First-principles data

At the r²SCAN level, TmSc2Bi in P4/mmm, No. 123 (remark: 4f moments left out) shows a net spin moment of 0.77 Bohr magnetons per atom.
According to r²SCAN, BaGa4O7 in Pnma, No. 62 has a net spin moment of 0.00 Bohr magnetons per atom.
At the HSEsol level, epsilon-In2S3 shows a net spin moment of 0.00 Bohr magnetons per atom.
According to r²SCAN, NaGdTiO4 in Pbcm, No. 57 has a net spin moment of 0.00 Bohr magnetons per atom.
According to r²SCAN, Pd8GeTe2 in R3c, No. 161 has a net spin moment of 0.00 Bohr magnetons per atom.
According to r²SCAN, BaSn2O3 in C2/c, No. 15 has a net spin moment of 0.00 Bohr magnetons per atom.
At the r2SCAN+rVV10 level, monoclinic Cu2GeS3 in Cc, No. 9 shows a net spin moment of 0.00 Bohr magnetons per atom.
At the r2SCAN+rVV10 level, Pd4BiAs3 in Imm2, No. 44 shows a net spin moment of 0.00 Bohr magnetons per atom.
At the r²SCAN level, LaAuO in P4/nmm shows a net spin moment of 0.00 Bohr magnetons per atom.
According to r²SCAN, Pd5Ag2Sb in I4/mmm, No. 139 has a net spin moment of 0.00 Bohr magnetons per atom.
At the r²SCAN level, Zr3TcPd2 in P4/mmm, No. 123 (remark: the magnetic order is undecided) shows a net spin moment of 0.00 Bohr magnetons per atom.
According to PBE0, BaCa2Y6O12 in P-6, No. 174 has a net spin moment of 0.00 Bohr magnetons per atom.
According to r²SCAN, ScSnO2 in R-3m has a net spin moment of 0.00 Bohr magnetons per atom.
According to HSEsol, In4GeSe8 in R3m, No. 160 has a net spin moment of 0.00 Bohr magnetons per atom.
At the HSEsol level, Mg2GaSbO6 in R3, No. 146 shows a net spin moment of 0.00 Bohr magnetons per atom.
At the r²SCAN level, FeCo4 in I4/m, No. 87 shows a net spin moment of 2.11 Bohr magnetons per atom. When Fe0.2Co0.8 (alloy) is measured, the saturation moment per atom is 1.95 μB.
According to r²SCAN, CdFeO4 in P2/c, No. 13 has a net spin moment of 0.00 Bohr magnetons per atom.
At the r²SCAN level, B2 AgCd shows a net spin moment of 0.00 Bohr magnetons per atom.
At the r²SCAN level, Co3Ga in P63/mmc, No. 194 shows a net spin moment of 1.26 Bohr magnetons per atom.
At the r²SCAN level, RbRhP in P4/nmm, No. 129 shows a net spin moment of 0.00 Bohr magnetons per atom.
At the r²SCAN level, RuCu2Zn5 in I4/mmm, No. 139 shows a net spin moment of 0.10 Bohr magnetons per atom.
At the r2SCAN0 level, Sr(IO3)2·H2O in P21/c, No. 14 shows a net spin moment of 0.00 Bohr magnetons per atom.
At the HSE level, CuHg2AlTe4 in I-4, No. 82 shows a net spin moment of 0.00 Bohr magnetons per atom.
According to HSE, Cu2InAlSe4 in I-4, No. 82 has a net spin moment of 0.00 Bohr magnetons per atom.